DFT-PBEsol run on Ir5Cd (space group P4/mmm), on the lattice of Pt5Cd finished: electronic DOS in a window of about ±0.2 eV centered on the Fermi energy = 0.991 states/eV per atom
SCAN+rVV10 run on RbAgInF6 (space group C2, monoclinic) (remark: doubtful: the average over energy may be far from the value at the Fermi level itself, and can even change the other way) finished: electronic DOS in a window of about ±0.2 eV centered on the Fermi energy = 0.619 states/eV per atom